First-principles data

According to transition-state theory on r²SCAN+rVV10, Co(CO)3(NO) adsorbed on a full inhibitor layer of aniline (bound by aniline → C6H6N* + ½ H2; 4.5 per nm²), less one molecule per cell, on bare TiN(100) (1.78 nm² cell, gas at 10 Pa) (remark: not checked against measurements; it binds more strongly between the inhibitors; rates may be too high at low temperature; with estimated vibrations) has a log10 of the equilibrium fractional coverage by the intact molecule, ignoring reactions (250 °C) of -8.5. At the transition-state theory on optB88-vdW//r²SCAN+rVV10 level, H2 adsorbed on a full inhibitor layer of thiophene (bound by thiophene → C4H3S* + ½ H2; 4.7 per nm²) on bare Cu(111) (1.48 nm² cell, gas at 10 Pa) (remark: r2SCAN+rVV10 missed its lab check on layers' densities and losses) shows a log10 of the equilibrium fractional coverage by the intact molecule, ignoring reactions (250 °C) of -7.2. According to transition-state theory on HSE06-D3(BJ)//r²SCAN+rVV10, bis(ethylcyclopentadienyl)ruthenium adsorbed on a full inhibitor layer of (dimethylamino)trimethylsilane (bound by SiMe3(NMe2) + H* → SiC3H9* + C2H7N; 2.7 per nm²) on a-MoO₃ surface (4.1 OH nm⁻²) representing the native oxide of molybdenum (1.46 nm² slab cell, gas phase at 10 Pa) (remark: not checked against measurements; one patch of a glass that a learned potential made; with estimated vibrations) has a log10 of the equilibrium fractional coverage by the intact molecule, ignoring reactions (250 °C) of -6.8. According to transition-state theory on rev-vdW-DF2//r²SCAN+rVV10, H2 adsorbed on a full inhibitor layer of butanoic acid (bound by nPrCOOH + OH* → C4H7O2* + H2O; 4.5 per nm²) on amorphous Al₂O₃ with 7.2 OH per 100 Å² of surface (1.11 nm² slab cell, gas phase at 10 Pa) (remark: r2SCAN+rVV10 missed its lab check on layers' densities and losses; one patch of a glass that a learned potential made; the reference surface relaxed to a lower form; the slab has a lower form) has a log10 of the equilibrium fractional coverage by the intact molecule, ignoring reactions (250 °C) of -8.6. According to transition-state theory on optB88-vdW//r²SCAN+rVV10, tetrakis(dimethylamido)hafnium adsorbed on a full inhibitor layer of benzoic acid (bound by PhCOOH → C7H5O2* + ½ H2; 2.0 per nm²), less one molecule per cell, on bare tungsten(110) (1.48 nm² slab cell, gas phase at 10 Pa) (remark: not checked against measurements; with estimated vibrations) has a log10 of the equilibrium fractional coverage by the intact molecule, ignoring reactions (250 °C) of -2.7. At the transition-state theory on optB88-vdW//r²SCAN+rVV10 level, MoO2Cl2 adsorbed on a full inhibitor layer of 1-octanethiol (bound by OctSH → C8H17S* + ½ H2; 5.9 per nm²), less one molecule per cell, on bare Mo(110) (1.54 nm² cell, gas at 10 Pa) (remark: not checked against measurements; it binds more strongly between the inhibitors; the adsorbed precursor has a lower state, perhaps behind a barrier; the reference layer relaxed to a lower form; with estimated vibrations) shows a log10 of the equilibrium fractional coverage by the intact molecule, ignoring reactions (400 °C) of -7.6. According to transition-state theory on rev-vdW-DF2//r²SCAN+rVV10, bis(ethylbenzene)molybdenum adsorbed on non-crystalline Si₃N₄ with areal densities of 4.3 F and 4.3 NH per square nanometre (1.16 nm² slab cell, gas phase at 10 Pa) (remark: not checked against measurements; a structure isn't fully relaxed; crowded by its periodic images; one patch of a glass that a learned potential made; the slab has a lower form) has a log10 of the equilibrium fractional coverage by the intact molecule, ignoring reactions (250 °C) of -6.9. According to transition-state theory on r²SCAN+rVV10, triisobutylaluminium adsorbed on a full inhibitor layer of butanethiol (bound by BuSH → C4H9S* + ½ H2; 5.7 per nm²), less one molecule per cell, on bare ruthenium(0001) (1.57 nm² slab cell, gas phase at 10 Pa) (remark: not checked against measurements; with estimated vibrations) has a log10 of the equilibrium fractional coverage by the intact molecule, ignoring reactions (250 °C) of -8.7. At the transition-state theory on ωB97M-V//r²SCAN+rVV10 level, HfCl4 adsorbed on a full inhibitor layer of aniline (bound by aniline + NH2* → C6H6N* + NH3; 3.8 per nm²), less one molecule per cell, on aminated monoclinic HfO2(001), with 3.8 bridging NH2 and 3.8 bridging OH per nm² (1.06 nm² cell, gas at 10 Pa) (remark: not checked against measurements; the slab has a lower form; with estimated vibrations) shows a log10 of the equilibrium fractional coverage by the intact molecule, ignoring reactions (250 °C) of 0.0. At the transition-state theory on rev-vdW-DF2//r²SCAN+rVV10 level, MoCl5 adsorbed on a full inhibitor layer of (dimethylamino)trimethylsilane (bound by SiMe3(NMe2) + H* → SiC3H9* + C2H7N; 3.3 per nm²) on Si₀.₅Ge₀.₅(100):OH,H with OH on Si and H on Ge in each dimer, alternating sides along the row (1.22 nm² slab cell, gas phase at 10 Pa) (remark: not checked against measurements; one random arrangement of the alloy; with estimated vibrations) shows a log10 of the equilibrium fractional coverage by the intact molecule, ignoring reactions (400 °C) of -8.4. According to transition-state theory on r²SCAN+rVV10, methoxo(methyl)bis(methylcyclopentadienyl)hafnium adsorbed on α-cristobalite SiO₂(101) at a coverage of 4.9 Cl nm⁻² (1.63 nm² slab cell, gas phase at 10 Pa) (remark: not checked against measurements) has a log10 of the equilibrium fractional coverage by the intact molecule, ignoring reactions (250 °C) of -9.1. According to transition-state theory on optB88-vdW//r²SCAN+rVV10, RuO4 adsorbed on clean CoSi₂(111) terminated by a Si-Co-Si trilayer (1.10 nm² slab cell, gas phase at 10 Pa) (remark: not checked against measurements) has a log10 of the equilibrium fractional coverage by the intact molecule, ignoring reactions (250 °C) of 0.0.